Calculated properties

compound, symmetry, system, method, remark, result
reaction NiCp2* + H* → Ni(Cp)* + CpH* on Ni/Si-terminated NiSi(010) (axes b < a < c), -, -, harmonic transition-state theory on rev-vdW-DF2, "this method missed its lab check on barriers; the path may rise further; a much lower path may exist; only an estimate, as no saddle converged", "log10 of the forward rate constant in site⁻¹ s⁻¹ at 200 °C and unit coverages -3.9; log10 of the forward rate constant in site⁻¹ s⁻¹ at 300 °C and unit coverages -1.0; log10 of the forward rate constant in site⁻¹ s⁻¹ at 400 °C and unit coverages 1.1; log10(k_rev/s⁻¹) at 300 °C, per site at unit coverages -21.8"
"In-Ga-Zn oxide (amorphous, 2:1:3 metal atomic ratio)", -, "O atom (bonded to 4 In; 3.78 Å from the defect) at an O vacancy holding one H (charge -1; as H on metal; the missing O was bonded to 1 In and 2 Zn; nearest metals Zn at 1.2 Å, In at 1.8 Å, Zn at 2.0 Å, Zn at 3.2 Å and Zn at 3.3 Å)", DFT-r2SCAN, "such values missed their lab check; a learned potential made the glass; it may ionize in a larger cell; metals trap two of the electrons, and in HSE06 such forms are almost never as stable as charge +1", ¹⁷O quadrupolar coupling constant C_Q -3.24 MHz; quadrupolar asymmetry parameter ηQ 0.55
"dissociative ionization of gaseous C2F5CH2OH by electron impact to give rearranged CF3CFCH2OH⁺, neutral F and 2 outgoing electrons", -, "parent molecule: 2,2,3,3,3-pentafluoro-1-propanol", CCSD(T)//ωB97X-D3(BJ), -, thermodynamic threshold (T = 0 K) 13.36 eV
pristine Ru(0001) slab, -, "gain peak (mostly the C-H stretch of CH3 bonded to N; the higher in wavenumber of 2 such) in the infrared difference spectrum (after less before, reacting groups only, field normal to the surface, 20 cm-1 line width) of the step Hf(NMe2)4 → Hf(NMe2)3* + NMe2*, 1.0 nm² surface cell", r2SCAN+rVV10, not checked against measurements; the product may have lower forms, "increase in IIR per cell, reported as one line of the same peak amplitude 1.3 km/mol"
B diffusion along the Σ5 (310)[001] symmetric tilt grain boundary in fcc Rh, -, -, RPBE, the same calculation in r2SCAN missed its lab check, "activation energy for diffusion along [001] (including any defect formation energy) 1.05 eV; activation energy for diffusion along [1-30] (including any defect formation energy) 0.89 eV; change in diffusion activation energy from bulk to boundary (direction of lowest activation energy) -1.15 eV; Qgb,min − Q_bulk + E_seg -2.08 eV"
"Si(100)-2×1 saturated with coadsorbed OH and H (one pair per dimer, all OH on one side of the row)", -, "reaction O-H* + O-GaMe2* → (O)2GaMe* + CH4 (later ligand exchange; following O-H* + GaMe3 → O-GaMe2* + CH4; the grafted Ga is bonded to one O and one OH of the surface), cell area 1.18 nm²", HSE06-D3(BJ)//r2SCAN+rVV10 with a CCSD(T) cluster correction, not checked against measurements, energy of reaction including desorption of the gaseous product -0.15 eV; reaction energy excluding product desorption -0.33 eV; energy cost of releasing the product molecule from the surface into the gas phase 0.19 eV
dipalladium silicide, P-62m, "K-for-Si substitution (K_Si), lowest-energy inequivalent site", PBEsol on r2SCAN geometries, not checked against measurements, "defect formation energy of dissolved K, chemical potentials fixed by bulk K and bulk Si 4.18 eV"
Ir, Fm-3m, "(7 7 -1) surface, unreconstructed, vicinal to (110)", LDA on rescaled PBEsol geometries, not checked against measurements, work function Φ 5.33 eV
clean m-ZrO2(-111), -, "C atom (in C4H12HfN2; bonded to 3 H and N; one of 4 alike) of the adsorbed product of the step Hf(NMe2)3* → Hf(NMe2)2* + NMe2* (earlier: Hf(NMe2)4 dissociates at its bond to NMe2), surface coverage 0.75 nm⁻²", HSE06 ΔSCF on r2SCAN+rVV10 geometries, "its lab check passed, but had no case like this; the product may have lower forms", "C 1s binding energy (referenced to the vacuum level of the adsorbate-free surface, calibrated to one measured line) 290.92 eV"
Si vacancy with added H near the interface of nitrided SiO2 on 4H-SiC(11-20), -, distance 2.2 Å from interface 1 into 4H-SiC, HISS, one site in one model; the defect moves or rebonds away from this site; includes a wider rearrangement of the stack; a broken-symmetry spin state; not checked against measurements, "passivation reaction energy referenced to H2 molecules, with the Fermi level at midgap of 4H-SiC (negative = exothermic) -1.44 eV"
bare wurtzite ZnO(10-10) surface, -, "C atom (in C2H6N; bonded to 3 H and N; one of 2 alike) of the adsorbed product of the step ZrCp(NMe2)3 → Zr(C5H5)(NMe2)2* + NMe2*, surface coverage 0.75 nm⁻²", HSE06 ΔSCF on r2SCAN+rVV10 geometries, not checked against measurements; the product may have lower forms, C 1s core-level shift relative to C bonded to 3 H and N in gas-phase ZrCp(NMe2)3 -0.68 eV
amorphous oxide of Ga and Zn in the atomic ratio 1:1, -, "O atom (bonded to 2 Ga and 1 Zn at 1.84 to 2.03 Å), undefected host, quenched structure no. 5", DFT-r2SCAN, such values missed their lab check; a learned potential made the glass, ¹⁷O quadrupolar coupling constant C_Q 4.33 MHz; quadrupolar asymmetry parameter ηQ 0.01